Q: What does r²SCAN give for the 119Sn Mössbauer spectrum of Sr-Mg-Sn compound SrMgSn6 [Amm2]?
A: The average Mössbauer isomer shift (IS) referenced to CaSnO3 or SnO2 is 2.52 mm/s.

Task: estimate the r²SCAN result for sodium platinum oxide (NaPtO3) [R-3].
Answer: total magnetic moment per atom 0.20 μB per atom